{"compound": "reaction Mo(C6H6)(CO)3(g) + 3/4 CH3CH2OH(g) → Mo(s) + 5/4 C6H6(g) + 3/4 CH3CHO(g) + 3/2 CO2(g)", "method": "CCSD(T) with measured sublimation enthalpies", "enthalpy change of the reaction at 298 K [eV]": -1.04}